First-principles data

Bi4GeS4 [No. 164]
functional: Meep, on r²SCAN+D4
WGP ER (λ = 193 nm): 5.2 dB
pass-axis transmittance of the wire grid at 193 nm: 21 %

NiTaO4 [No. 109], gap: G0W0, wavelength: 193, period: 100, width: 30, height: 150
functional: Meep, on r²SCAN with the gap of VASP's G₀W₀@r²SCAN
WGP ER (λ = 193 nm): 17.8 dB
pass-axis transmittance of the wire grid at 193 nm: 26 %

TbMnO3 [Pnma]
functional: Meep, on r²SCAN with the gap of HSE06
WGP ER (λ = 193 nm): 23.7 dB
pass-axis transmittance of the wire grid at 193 nm: 32 %

Hf3PSe3 [No. 221], gap: HSE06, wavelength: 193, period: 100, width: 30, height: 150
functional: an index that was given by hand
remark: with an index that was given by hand
WGP ER (λ = 193 nm): 22.6 dB
pass-axis transmittance of the wire grid at 193 nm: 30 %
film refractive index at 193 nm: 1.83
thin-film extinction coefficient (k) at λ = 193 nm: 2.08

lutetium nickelate perovskite [No. 14]
functional: Meep, on r²SCAN+U with the gap of HSE06
WGP ER (λ = 193 nm): 11.4 dB
pass-axis transmittance of the wire grid at 193 nm: 46 %

Y5Hg2Te2 [No. 64]
functional: Meep, on r²SCAN+rVV10
WGP ER (λ = 193 nm): 20.4 dB
pass-axis transmittance of the wire grid at 193 nm: 28 %

Ga3AlP4 [No. 215]
functional: Meep, on r²SCAN+rVV10 with the gap of HSE06
WGP ER (λ = 193 nm): 24.3 dB
pass-axis transmittance of the wire grid at 193 nm: 38 %

Bi6VO12 [No. 148]
functional: Meep, on r²SCAN
WGP ER (λ = 193 nm): 35.6 dB
pass-axis transmittance of the wire grid at 193 nm: 27 %

Zn(IO3)2 [P21]
functional: Meep, on r²SCAN+U with the gap of HSE06
WGP ER (λ = 193 nm): 34.3 dB
pass-axis transmittance of the wire grid at 193 nm: 27 %

Cr5B3 [I4/mcm]
functional: Meep, on r²SCAN
WGP ER (λ = 193 nm): 19.0 dB
pass-axis transmittance of the wire grid at 193 nm: 30 %

FeAl5 [No. 140]
functional: Meep, on r²SCAN
WGP ER (λ = 193 nm): 11.7 dB
pass-axis transmittance of the wire grid at 193 nm: 31 %

half-Heusler ScNiSb [F-43m]
functional: Meep, on r²SCAN+rVV10 with the gap of HSE06
WGP ER (λ = 193 nm): 18.8 dB
pass-axis transmittance of the wire grid at 193 nm: 31 %

NdCd6 [P4/mmm]
functional: Meep, on r²SCAN
WGP ER (λ = 193 nm): 2.2 dB
pass-axis transmittance of the wire grid at 193 nm: 24 %

Mn3Pt7 [C2/m]
functional: Meep, on r²SCAN
WGP ER (λ = 193 nm): 15.7 dB
pass-axis transmittance of the wire grid at 193 nm: 26 %

2H-CuAlO2 [P63/mmc]
functional: Meep, on r²SCAN with the gap of HSE06
WGP ER (λ = 193 nm): 6.9 dB
pass-axis transmittance of the wire grid at 193 nm: 24 %

In5Bi2Te [No. 8]
functional: Meep, on r²SCAN+rVV10
WGP ER (λ = 193 nm): 7.1 dB
pass-axis transmittance of the wire grid at 193 nm: 26 %

Sr2PrSbO6 [No. 14]
functional: Meep, on r²SCAN with the gap of HSE06
WGP ER (λ = 193 nm): 8.6 dB
pass-axis transmittance of the wire grid at 193 nm: 52 %

NiSi2 [Fm-3m]
functional: Meep, on r²SCAN
WGP ER (λ = 193 nm): 23.2 dB
pass-axis transmittance of the wire grid at 193 nm: 36 %

Na2Mn3O7 [No. 2]
functional: Meep, on r²SCAN+U with the gap of HSE06
WGP ER (λ = 193 nm): 26.7 dB
pass-axis transmittance of the wire grid at 193 nm: 28 %

Co24Pt5 [No. 217]
functional: Meep, on r²SCAN
WGP ER (λ = 193 nm): 11.6 dB
pass-axis transmittance of the wire grid at 193 nm: 24 %

Ba3MgSi8 [No. 155]
functional: Meep, on r²SCAN
WGP ER (λ = 193 nm): 10.7 dB
pass-axis transmittance of the wire grid at 193 nm: 28 %

Ba7Ti2Nb4O21 [No. 166]
functional: Meep, on r²SCAN with the gap of HSE06
WGP ER (λ = 193 nm): 38.1 dB
pass-axis transmittance of the wire grid at 193 nm: 26 %

AlB2-type TiB2 [P6/mmm]
functional: Meep, on r²SCAN
WGP ER (λ = 193 nm): 25.3 dB
pass-axis transmittance of the wire grid at 193 nm: 28 %

LaSm2Co [Pnma]
functional: Meep, on r²SCAN
WGP ER (λ = 193 nm): 7.8 dB
pass-axis transmittance of the wire grid at 193 nm: 24 %

parkerite-type Ni3Bi2Se2
functional: Meep, on r²SCAN+rVV10
WGP ER (λ = 193 nm): 11.6 dB
pass-axis transmittance of the wire grid at 193 nm: 24 %

Ca6VO8 [No. 225]
functional: Meep, on r²SCAN with the gap of HSE06
WGP ER (λ = 193 nm): 9.1 dB
pass-axis transmittance of the wire grid at 193 nm: 57 %

ScSbSe3 [R3m]
functional: Meep, on r²SCAN+rVV10 with the gap of HSE06
WGP ER (λ = 193 nm): 13.1 dB
pass-axis transmittance of the wire grid at 193 nm: 27 %

Hf5GaSn3 [No. 193], gap: HSE06, wavelength: 193, period: 100, width: 30, height: 150
functional: Meep, on PBEsol
WGP ER (λ = 193 nm): 20.8 dB
pass-axis transmittance of the wire grid at 193 nm: 34 %

Er3Fe5O12 [No. 230], gap: own, wavelength: 193, period: 100, width: 30, height: 150
functional: Meep, on r²SCAN
WGP ER (λ = 193 nm): 19.7 dB
pass-axis transmittance of the wire grid at 193 nm: 32 %

MnCo2Al4 [No. 139]
functional: Meep, on r²SCAN
WGP ER (λ = 193 nm): 21.0 dB
pass-axis transmittance of the wire grid at 193 nm: 34 %

Heusler Co2FeSn
functional: Meep, on r²SCAN
WGP ER (λ = 193 nm): 27.1 dB
pass-axis transmittance of the wire grid at 193 nm: 28 %

bcc cobalt
functional: Meep, on r²SCAN
WGP ER (λ = 193 nm): 13.8 dB
pass-axis transmittance of the wire grid at 193 nm: 25 %